Calculated properties

rutile vanadium(IV) oxide (P4_2/mnm) by r2SCAN+U -> avg. spin mag. moment per V (own + induced) 1 μ_B
Br9Cs3Mn2Sr (P-3m1) by r2SCAN+U+rVV10 -> avg. spin mag. moment per Mn (own + induced) 5 μ_B
La3Fe2Cu2Si4 (Immm) by r²SCAN -> avg. spin mag. moment per Fe (own + induced) 2.5 μ_B
CoHfKS3 (P2_1/m) by r²SCAN -> avg. spin mag. moment per Co (own + induced) 2 μ_B
Cl6KLiMo (Cc) by r2SCAN+U+rVV10 -> avg. spin mag. moment per Mo (own + induced) 2 μ_B
FeTaZr2 (P4mm) by r²SCAN -> avg. spin mag. moment per Fe (own + induced) 1.32 μ_B
RbMn2Cl5 (Cmcm) by r2SCAN+U+rVV10 -> avg. spin mag. moment per Mn (own + induced) 5 μ_B
Ba2O6ReSm (Fm-3m) by r²SCAN (remark: With all its spins parallel, the crystal lies 18 meV per spin above this order in r2SCAN, which is far more than in the model. So its spins don't follow the model, and none of these values can be relied on) -> avg. spin mag. moment per Re (own + induced) 1.84 μ_B
CaF9Fr3Mn2 (P-3m1) by r2SCAN+U -> avg. spin mag. moment per Mn (own + induced) 5 μ_B
HfMnP (Pnma) by r²SCAN -> avg. spin mag. moment per Mn (own + induced) 2.06 μ_B
IrNi2Sr (R3m) by r²SCAN -> avg. spin mag. moment per Ir (own + induced) 0.54 μ_B
TaVMoFe (F-43m) by r²SCAN -> avg. spin mag. moment per V (own + induced) 0.70 μ_B, avg. spin mag. moment per Fe (own + induced) 1.4 μ_B
Ag2CaF8Tl (P2/m) by r²SCAN -> avg. spin mag. moment per Ag (own + induced) 0.50 μ_B
ordered Sr0.5Ca0.5Ni2 (F-43m) by r²SCAN -> avg. spin mag. moment per Ni (own + induced) 0.16 μ_B
Ir2Ni3Pt2 (C2/m) by r²SCAN -> avg. spin mag. moment per Ir (own + induced) 0.46 μ_B, avg. spin mag. moment per Pt (own + induced) 0.27 μ_B
Fe2S3Tl (P2_1/m) by r²SCAN -> avg. spin mag. moment per Fe (own + induced) 3.67 μ_B
Ca2O6ScW (C2/m) by r2SCAN+U -> avg. spin mag. moment per W (own + induced) 1 μ_B
Al2EuS2Se2 (Cccm) by r2SCAN+U -> avg. spin mag. moment per Eu (own + induced) 6.98 μ_B
GdP2RbSe6 (P2_1) by r2SCAN+rVV10 -> avg. spin mag. moment per Gd (own + induced) 7 μ_B
Ca5Mn8O24Sr3 (P4/mmm) by r²SCAN -> avg. spin mag. moment per Mn (own + induced) 2.9 μ_B
AlF6InMn (P312) by r2SCAN+U -> avg. spin mag. moment per Mn (own + induced) 5 μ_B
Ti2MnIr2AgGa2 (P-4m2) by r²SCAN -> avg. spin mag. moment per Mn (own + induced) 3.11 μ_B
Eu2VO4 (C2/m) by r2SCAN+U -> avg. spin mag. moment per Eu (own + induced) 6.8 μ_B, avg. spin mag. moment per V (own + induced) 1.38 μ_B
NiSeO3 (nickel(II) selenite) (C2/m) by r2SCAN+U+rVV10 -> avg. spin mag. moment per Ni (own + induced) 2 μ_B